Calculated properties

| Crystal | Symmetry | Case | Theory | Remark | Result |
|---|---|---|---|---|---|
| CdZn4S2Te3 | #8 | - | r2SCAN | - | formation energy -0.69 eV/atom |
| anticotunnite Li2O | - | uniaxial strain ε = +1% along [010] | rigid-ion Morse (force field) | - | energy relative to the unstrained cell 0.300 meV/atom; uniaxial stress, positive in tension 1.198 GPa |
| HfCdGa2 | #123 | - | HSE06 | without LO-TO splitting | highest zone-center phonon 195 cm-1 |
| InGa2AlAs4 | R3m | - | PBEsol | without LO-TO splitting | highest zone-center phonon 360 cm-1 |
| Cu9Sn2Rh | Immm | - | PBEsol | - | longitudinal speed of sound in a polycrystal 4.548 km/s; transverse speed of sound in a polycrystal 2.034 km/s; elastic Debye temperature 289.1 K |
| LaRhNiP2 | #119 | - | LDA | - | formation energy -1.08 eV/atom |
| YAgS2 | #10 | - | HSE06 | - | calculated smallest direct gap 3.017 eV |
| Fe6BSi2 | #189 | - | PBEsol | - | elastic constant C13 171.6 GPa; elastic constant C33 259.7 GPa; elastic constant C44 148.9 GPa; highest zone-centre vibration of the computed cell 635.5 cm⁻¹; largest spin moment on one atom 2.168 μB; Poisson's ratio (Hill average) 0.304 |